Calculated properties

bare Pt(111) surface, ordered monolayer of the sulfonic acid C6H6O3S (R-SO3H → RSO3* + ½ H2, R = phenyl) by r2SCAN+rVV10 on rev-vdW-DF2 geometries (remark: not checked against measurements; a small difference, which magnifies errors; at one density or more, includes a rearrangement of the surface) => differential reaction energy per molecule from 3.75 to 4.28 molecules/nm² (negative = favorable) -1.6 eV, differential reaction energy per molecule from 4.28 to 5.00 molecules/nm² (negative = favorable) -1.5 eV
amorphous In-Ga-Zn oxide (In:Ga:Zn = 1:3:6), Zn atom (bonded to 4 O; 3.40 Å from the defect) at interstitial H (charge +1; as a hydroxyl; nearest metals Zn at 2.3 Å, Ga at 2.5 Å, Ga at 2.6 Å, Zn at 2.7 Å and Ga at 3.1 Å) by DFT (r2SCAN) (remark: not checked against measurements; a learned potential made the glass; without the cell's charged background, about 0.2 eV higher per unit of positive charge; with the core hole its sign may differ) => Zn 1s binding energy shift without final-state effects, relative to the Zn average in the defect-free film -0.09 eV, initial-state contribution to the Zn 1s binding energy shift, referenced to the same atom with no defect present 0.04 eV
hafnium zirconate [Pc], substitutional Pt impurity at the Hf site, polar orthorhombic phase, Hf and Zr in alternate (001) planes, charge -3, spin 1/2, about C1 symmetry, nucleus: Pt with 3 O at 2.00 to 2.26 Å, 1 Zr at 2.77 Å and 1 Hf at 2.94 Å, part of the defect and with the most spin by PBEsol on HSE06 geometries (remark: this charge is never the stable one) => Voronoi spin population of the atom 0.586 electrons
CH₃CH₂I(ads) → CH₃CHI(ads) + H(ads) on Ir(111) at an I precoverage of 4.8 nm⁻², surface cell area 1.03 nm² by harmonic transition-state theory on optB88-vdW//rev-vdW-DF2 (remark: the same calculation in rev-vdW-DF2 missed its lab check on clean surfaces' barriers; an adsorbed state may be short-lived) => log10 of the reverse rate coefficient in s⁻¹ per surface site at 300 °C, for unit coverages of the reacting species 5.2